Simulation summary

formula & system & functional & remark & ⁷¹Ga C_Q [MHz] \\
\hline
melt-quenched amorphous InGaZnO$_4$ (quench rate 270 K/ps) & Ga atom (bonded to 4 O and 1 H; to 4 O without the defect; 2.15 Å from the defect) at interstitial H (charge -1; as H on metal; nearest metals Ga at 1.6 Å, Ga at 2.2 Å, In at 2.2 Å, Ga at 2.8 Å and Zn at 3.0 Å) & HSE06 on r2SCAN geometries & such values missed their lab check; a learned potential made the glass; usually not the lowest form at this charge & -8.5 \\